DFT results

monoclinic calcium platinum oxide (CaPt3O6) (space group No. 12) | r2SCAN, quasi-harmonic to first order | α_V/3 at 300 K (r2SCAN) 6.5 ppm/°C | mean α_L (r²SCAN, 300–1000 K) 7.7 ppm/°C | mode-averaged Grüneisen parameter at 300 K calculated with the r²SCAN functional 0.77 | r2SCAN thermal pressure coefficient at 300 K 1.67 MPa/K
orthorhombic ordered HfGe0.5Si0.5Te (space group No. 49), (010) surface | r²SCAN | work function Φ 4.76 eV
tetragonal strontium lead sulfide (Sr3PbS4) (space group No. 139) | r2SCAN+rVV10 | volume 27.0 A^3/atom
Tl2CdZrSe4 (space group I-42m) | r2SCAN+rVV10 | calculated band gap 1.54 eV
Ag3CuO6 (space group P1) | r2SCAN+U | incompressibility 99 GPa
KAsTeS (space group Cc) | r2SCAN+rVV10 | density 3.68 g/cm^3 | energy relative to the most stable decomposition products 9 meV per atom | E_coh per atom 3.05 eV per atom
orthorhombic CrPt2 intermetallic (space group No. 71) | r²SCAN | density 16.71 g/cm^3 | energy relative to the most stable decomposition products 61 meV per atom | E_coh per atom 5.30 eV per atom | D(E_F) 0.87 per eV per atom
orthorhombic Sc3O4F (space group No. 63) | r²SCAN | ΔH_f -3.83 eV per atom
monoclinic Te8S (space group No. 5) | HSE06 | calculated E_g^dir 1.43 eV | density 5.44 g/cm^3 | energy relative to the most stable decomposition products 18 meV per atom
monoclinic MgTiP2O8 (space group No. 12) | DD-r2SCANH | excess of the smallest direct bandgap over the fundamental bandgap at the DD-r2SCANH level 0.01 eV
orthorhombic cesium yttrium zinc sulfide (CsYZnS3) (space group No. 63) | GGA-PBEsol | magnetization M 0.00 Bohr magnetons per atom
triclinic ordered Sb2Se0.75S2.25 (space group No. 2) | HSE06, with r2SCAN's spin-orbit correction | calculated band gap energy E_g of the photodiode material 1.63 eV
orthorhombic rhodium oxide (Rh2O3) (space group No. 60), carriers: holes | HSE06 | minimum effective mass of holes over all directions at the HSE06 level 1.70 m_0 | largest principal hole effective mass (HSE06) 6.55 m_0 | assured HSE06 hole DOS effective mass 4.10 m_0 | p-type Fermi surface complexity factor calculated with the HSE06 hybrid functional 4.1 | assured HSE06 complexity factor for holes 2.0 | min[E_VB1(k) − E_VB2(k)] for the top two valence bands near the VBM (HSE06) 0.01 eV
rhombohedral Mg20Ag3Lu6Li3S32 (space group No. 155) | r²SCAN | magnetization M 0.00 Bohr magnetons per atom
cubic NiBa2TeO6 (space group No. 225) | r2SCAN+U | largest atomic magnetic moment 1.73 Bohr magnetons | μ_0M 0.00 T | energetic preference for ferromagnetism over the lowest-lying alternative ordering -25 meV per magnetic atom
monoclinic Al2MgSiAs4 (space group No. 7) | r2SCANh | optical dielectric constant 8.07 | frequency of the softest optical mode at the Brillouin-zone center 68 cm^-1 | top of the phonon spectrum at Γ with the LO–TO correction applied 422 cm^-1